Relaxed structures from a DFT study of the reaction CH3CH2OH* → CH2CH2OH* + H* on Ru(0001) precovered with 1.3 cod per nm²

They can include metastable forms and reference structures, such as a clean host or a free molecule. Learned potentials proposed many of the starting structures, and made any amorphous part.

A slab (C16H24Ru100), relaxed in rev-vdW-DF2 with the first 50 atoms held:
140
Lattice="13.5531 0 0 -6.7765 11.7373 0 0 0 25" pbc="T T F"
Ru 0 1.565 6
Ru 2.711 1.565 6
Ru 5.421 1.565 6
Ru 8.132 1.565 6
Ru 10.842 1.565 6
Ru -1.355 3.912 6
Ru 1.355 3.912 6
Ru 4.066 3.912 6
Ru 6.777 3.912 6
Ru 9.487 3.912 6
Ru -2.711 6.26 6
Ru 0 6.26 6
Ru 2.711 6.26 6
Ru 5.421 6.26 6
Ru 8.132 6.26 6
Ru -4.066 8.607 6
Ru -1.355 8.607 6
Ru 1.355 8.607 6
Ru 4.066 8.607 6
Ru 6.776 8.607 6
Ru -5.421 10.955 6
Ru -2.711 10.955 6
Ru 0 10.955 6
Ru 2.711 10.955 6
Ru 5.421 10.955 6
Ru 1.355 0.782 8.138
Ru 4.066 0.782 8.138
Ru 6.777 0.782 8.138
Ru 9.487 0.782 8.138
Ru 12.198 0.782 8.138
Ru 0 3.13 8.138
Ru 2.711 3.13 8.138
Ru 5.421 3.13 8.138
Ru 8.132 3.13 8.138
Ru 10.843 3.13 8.138
Ru -1.355 5.477 8.138
Ru 1.355 5.477 8.138
Ru 4.066 5.477 8.138
Ru 6.777 5.477 8.138
Ru 9.487 5.477 8.138
Ru -2.711 7.825 8.138
Ru 0 7.825 8.138
Ru 2.711 7.825 8.138
Ru 5.421 7.825 8.138
Ru 8.132 7.825 8.138
Ru -4.066 10.172 8.138
Ru -1.355 10.172 8.138
Ru 1.355 10.172 8.138
Ru 4.066 10.172 8.138
Ru 6.777 10.172 8.138
Ru -0.013 1.576 10.268
Ru 2.727 1.551 10.26
Ru 5.403 1.554 10.261
Ru 8.146 1.568 10.269
Ru 10.845 1.58 10.273
Ru -1.374 3.902 10.27
Ru 1.359 3.914 10.273
Ru 4.063 3.898 10.283
Ru 6.774 3.91 10.281
Ru 9.5 3.901 10.271
Ru -2.704 6.256 10.27
Ru 0.003 6.256 10.271
Ru 2.711 6.264 10.27
Ru 5.423 6.26 10.267
Ru 8.12 6.268 10.27
Ru -4.063 8.601 10.265
Ru -1.357 8.61 10.268
Ru 1.363 8.602 10.266
Ru 4.062 8.604 10.276
Ru 6.786 8.614 10.278
Ru -0.007 10.948 10.261
Ru 5.427 10.938 10.262
Ru -5.421 10.953 10.26
Ru -2.711 10.976 10.271
Ru 2.716 10.957 10.262
Ru 6.8 0.726 12.342
Ru 9.449 0.728 12.319
Ru 12.209 0.748 12.348
Ru 1.35 0.784 12.334
Ru 2.689 3.192 12.323
Ru -1.316 5.54 12.326
Ru 1.379 5.478 12.332
Ru 4.067 5.486 12.329
Ru 6.736 5.502 12.327
Ru -2.691 7.831 12.321
Ru -0.012 7.827 12.331
Ru 2.709 7.824 12.337
Ru 5.437 7.823 12.337
Ru 8.142 7.823 12.328
Ru -1.31 10.112 12.325
Ru 4.065 10.145 12.329
Ru 1.388 10.156 12.318
Ru 6.751 10.155 12.321
Ru 8.154 3.118 12.36
Ru -0.001 3.176 12.357
Ru 5.397 3.164 12.37
Ru 9.51 5.519 12.358
Ru -4.055 10.142 12.369
Ru 4.072 0.783 12.82
Ru 10.845 3.122 12.819
H 1.327 0.571 14.183
H 12.373 0.838 14.204
H 6.865 0.975 14.167
H -0.074 2.844 14.235
H 5.686 2.951 14.233
H 8.162 3.466 14.211
H 9.259 5.466 14.18
H -4.293 10.361 14.25
C 2.476 0.778 14.325
C 5.707 0.79 14.313
C 11.635 1.74 14.334
C 10.015 4.558 14.312
C 4.98 2.042 14.395
C -1.204 3.002 14.409
C 9.305 3.297 14.386
C -3.577 11.26 14.403
H 10.125 0.368 14.933
H 2.032 2.768 14.94
H -0.598 10.552 14.933
H -2.067 5.95 14.957
C 10.579 1.295 15.332
C 2.607 1.91 15.332
C -2.504 5.007 15.331
C -1.192 11.399 15.324
C 9.484 2.344 15.565
C 4.056 2.36 15.567
C -1.383 3.982 15.563
C -2.636 10.935 15.558
H 4.07 3.446 15.745
H -0.434 4.519 15.719
H -2.641 9.846 15.719
H 8.529 1.831 15.764
H 11.062 1.013 16.288
H 2.125 1.621 16.287
H -3.01 5.258 16.285
H -0.714 11.695 16.279
H 4.469 1.884 16.474
H 9.703 2.944 16.465
H -1.57 3.4 16.483
H -3.049 11.389 16.477
